Computed values

Formula, Case, Theory, Remark, Result
amorphous SiO2 surface model (OH coverage = 4.1 nm⁻²), "band of the Si-O stretch of OH bonded to Si (mixed with the motion of the slab's own bonds; bend of OH bonded to Si; the lower in wavenumber of 2 such; 3 modes per cell) at the reacting site after the step O-H* + HfCl4 → O-HfCl3* + HCl, 1.5 nm² cell", rev-vdW-DF2, "not checked against measurements; one small patch, and a learned potential made the glass; the product may have lower forms", "infrared intensity I⊥ (per cell, field perpendicular to the surface plane) 57 km/mol"
"NH2/NH-terminated β-Si3N4(0001) (6.0 NH2 nm⁻², 6.0 NH nm⁻²)", "band of the C-C stretch of CH bonded to two C and Hf (mixed with the bend of CH bonded to two C and Hf; C-C stretch of CH3 bonded to C; the 3rd highest in wavenumber of 3 such; one mode per cell) at the reacting site after the step N-H* + Hf(MeCp)2Me(OMe) → N-Hf(MeCp)2(OMe)* + CH4, 1.5 nm² cell", PBEsol, not checked against measurements; the product may have lower forms, "infrared intensity I⊥ (per cell, field perpendicular to the surface plane) 0.2 km/mol"
clean Si(111)-2×2 with adatoms, "band of the antisymmetric deformation of SnH3 bonded to Si (2 modes per cell) at the reacting site after the step SnH4(g) → SnH3* + H* (at an adatom and the nearest rest atom (bare Si and bare Si)), 1.5 nm² cell", PBEsol, "not checked against measurements; the product may have lower forms; rough, from few k-points", IR intensity per cell summed over both in-plane directions 140 km/mol